Computed values

Nb3CP2 (R32) was studied in PBEsol, where its elastic constant C33 equals 406.4 GPa and its elastic constant C44 equals 134.7 GPa.
Within vdW-DF-cx, Si3Ge5 (P-43m) (-0.5% biaxial strain in the (001) plane) is found to have a calculated band gap of 0.20 eV.
Within LDA, TiN (F-43m) is found to have a density of states within about 0.2 eV of the Fermi level of 0.429 states/eV per atom and a mean Fermi velocity of 5.108 10⁵ m/s.
HfPt3Se8 (C2/m) was studied in PBE+D3(BJ), where its lattice constant a equals 11.12 Å, its lattice constant b equals 7.394 Å, its lattice constant c equals 6.373 Å, its density equals 8.846 g/cm³, its mean distance to the nearest neighbour equals 2.539 Å and its β of the conventional cell equals 90.22 °.
BeReN2 (P63/mmc) was studied in TPSS, where its density of states within about 0.2 eV of the Fermi level equals 0.511 states/eV per atom.
alpha-Si3N4 (ε_biax = -1% in the (11-20) plane) was studied in GFN1-xTB (tight binding), where its energy relative to the unstrained cell equals 2.436 meV/atom and its mean in-plane stress, positive in tension equals -3.475 GPa.
Ta5NbN6 (Imm2) (ε_biax = +0.8% in the (001) plane) was studied in PBE, where its volume equals 11.7 Å³/atom.
Y2AlBN4 (Pm) was studied in PET-OMat-S (machine-learned potential), where its lowest optical phonon at the zone centre (negative if imaginary) equals -554.9 cm⁻¹.
Within PBEsol, InBi (Fm-3m) is found to have a density of states within about 0.2 eV of the Fermi level of 0.632 states/eV per atom and a mean Fermi velocity of 11.25 10⁵ m/s.
Within AM05, SrHfO3 (Imma) (+1% uniaxial strain along [100]) is found to have a volume of 13.6 Å³/atom.
Experimentally, unstrained Sc2O3 (cubic, Ia-3) has a band gap of 6.0 eV. Within PBEsol, Sc2O3 (R-3c) (-3% uniaxial strain along [1-100], other dimensions held) is found to have a calculated smallest direct gap of 4.362 eV.
Within HSE06@PBE, ordered InGa0.5Al0.5O3 (R3) (ε_biax = +2% in the (11-20) plane) is found to have a calculated smallest direct gap of 3.643 eV.
Within PBEsol, ordered ZnSe0.5S0.25Te0.25 (Pm) (ε_biax = +1.5% in the (010) plane) is found to have a volume of 23.3 Å³/atom.
Within PBE, CsKFe4As4 (Cmmm) (-0.75% uniaxial strain along [100]) is found to have a volume of 21.1 Å³/atom.
ordered Sn0.5Ge0.5Se2 (Cmmm) was studied in PBE, where its formation energy equals -0.02 eV/atom.
LiScO2 (I41/amd) was studied in MACE-MPA-0+D3(BJ) (machine-learned potential), where its volume equals 10.1 Å³/atom.